Simulation summary

Copper on a lattice site in diamond cubic silicon (charge +1, spin 1, about C3v symmetry, nucleus: Si with 3 Si at 2.34 to 2.38 Å and 1 Cu at 2.35 Å, 2.35 Å from the atom with the most spin, mean of 3 alike) was studied in DD-PBE0 on HSE06 geometries (remark: the ground state is unsure), where its spin-up minus spin-down electron count in the atom's Voronoi cell equals 0.217 electrons.